Calculated properties

Q: What does GFN1-xTB (tight binding) give for ordered Ge$_{0.5}$Si$_{0.5}$C (P3m1, #156) (+1% biaxial strain parallel to (0001))?
A: The cell volume per atom is 12.0 Å3/atom.

Task: estimate the B3LYP result for Al2AsBi (P-4m2).
Answer: calculated E$_g$ (direct) 1.046 eV

Task: estimate the GFN1-xTB (tight binding) result for PtS (P42/mmc) (+1.5% biaxial strain in the (100) plane, other dimensions held).
Answer: E$_{strained}$ − E$_{unstrained}$ 8.479 meV per atom and avg. in-plane stress (+ = tension) 4.660 GPa

Task: estimate the PET-OMat-S (machine-learned potential) result for C$_2$SiTa (P3m1, #156).
Answer: VRH shear modulus G 81.36 GPa, aggregate Young's modulus Y (VRH) 213.5 GPa, elastic stiffness coefficient c$_{11}$ 334.5 GPa, elastic stiffness coefficient c$_{12}$ 106.4 GPa, elastic stiffness coefficient c$_{13}$ 107.0 GPa and elastic stiffness coefficient c$_{33}$ 396.8 GPa